First-principles data

Crystal & Space group & System & Theory & Remark & Average electron effective mass [m0] \\
\hline
ZrTiSe₂H₂Br₂ & R3m, #160 & (1+1) SL & LDA & - & 1.49 \\
Ga₂AlInPAs₃ & Pm, #6 & (3+3) SL & GGA-PBEsol & - & 0.05 \\
Sn₂Ge₂SeSTe₂ & Pm, #6 & - & rev-vdW-DF2 & - & 0.25 \\
GeSeS & P2₁/c, #14 & (2+2) SL & r2SCAN+D3(BJ) & - & 0.64 \\
Ba₄CuAuAs₂ & P4/nmm, #129 & (2+2) SL & r²SCAN & doubtful & 0.17 \\
Y2H2ClI3 & P3m1 & - & optB88-vdW & - & 1.03 \\
Cu₂AlGaO₄ & P-3m1, #164 & (1+1) SL & GGA-PBEsol & - & 0.55 \\
chalcopyrite MgGeAs₂ & - & - & HSE & - & 0.10 \\
Pt₂SnGeO₂ & Pc, #7 & (2+2) SL & r²SCAN & - & 0.29 \\
Li₂Nb₂FeRuPb₂ & P-4m2, #115 & (2+2) SL & GGA-PBEsol & doubtful & 0.43 \\
KNaIn₂As₂ & P2₁/m, #11 & (2+2) SL & LDA & doubtful: the gap is so narrow that the bands may be inverted & 0.09 \\
SnSeS & Pc, #7 & (2+2) SL & TASK & - & 0.61 \\